Simulation summary

IrZrLiSi (F4̄3m, no. 216) by LDA => calculated VBM–CBM gap 1.35 eV
SnNb₃C (Cmcm, no. 63), biaxially strained by +3% in the (100) plane, cell otherwise fixed by PBEsol => calculated VBM–CBM gap 0.00 eV
Sn₃In₂Pd₃ (R3̄m, no. 166) by PBEsol => calculated VBM–CBM gap 0.00 eV
PbGeAl₂F₁₀ (C2, no. 5) by HSE06 => calculated VBM–CBM gap 6.19 eV
Mn₂NiCo (P6̄m2, no. 187), keeping the CoNiPt₂ lattice by HSE06 => calculated VBM–CBM gap 0.00 eV
Al₂CrMo₃C₂ (P3m1, no. 156), sheared by +2.25% between the [11̄00] and [112̄0] axes by TPSS => calculated VBM–CBM gap 0.00 eV
LiBSe2 (I-42d), -1.5% uniaxial strain along [001] by rSCAN => calculated VBM–CBM gap 2.34 eV
C₄H₈N₁₀S₈ (P1̄, no. 2) by DD-PBE0 => calculated VBM–CBM gap 2.23 eV
SrHOF (P6₃mc, no. 186), sheared by +4.5% between the [11̄00] and [112̄0] axes by mBJ => calculated VBM–CBM gap 7.99 eV
PtPdCu3 (Imm2) by HSE06 => calculated VBM–CBM gap 0.00 eV
HfCu₂Te₃ (C2/m, no. 12), -2.4% strain applied along the [100] axis by HSE06 => calculated VBM–CBM gap 0.74 eV
MgHgZn2TeSe3 (Cm), -3% biaxial strain in the (001) plane by HSE06 => calculated VBM–CBM gap 1.70 eV
PdTeO3 (P21/m), +1% biaxial strain in the (001) plane by evGW0@PBEsol => calculated VBM–CBM gap 1.77 eV
GaIn₄P₃As₂ (Imm2, no. 44), +2% biaxial strain parallel to (001) by r2SCAN => calculated VBM–CBM gap 0.58 eV
Fe₆CGe₂ (P6̄2m, no. 189) by HSE06 (remark: doubtful: the cell isn't fully relaxed) => calculated VBM–CBM gap 0.00 eV
V₂MgO₅ (Cmcm, no. 63) by HSE06 => calculated VBM–CBM gap 3.49 eV
MoSr₂O₅ (I4mm, no. 107) by DD-r2SCANH => calculated VBM–CBM gap 6.20 eV
ZrSn₂S₄Te₂ (P3̄m1, no. 164), at 4 GPa by HSEsol => calculated VBM–CBM gap 0.00 eV
tin(II) oxalate (SnC₂O₄) (C2/c, no. 15), -1% biaxial strain parallel to (001) by HSE06 => calculated VBM–CBM gap 3.72 eV
TiZrSSe₃ (Pm, no. 6) by HSE06 => calculated VBM–CBM gap 0.47 eV
HgGeSe (Pmn21), +1.2% biaxial strain in the (001) plane by HSE06 => calculated VBM–CBM gap 0.00 eV
IrRbS₂ (P6₃/mmc, no. 194) by SCAN => calculated VBM–CBM gap 1.54 eV
CuInBaS₃ (Cmcm, no. 63) by vdW-DF2 => calculated VBM–CBM gap 0.36 eV
ZnCa₂S₃ (P3̄m1, no. 164) by MN15-L => calculated VBM–CBM gap 3.08 eV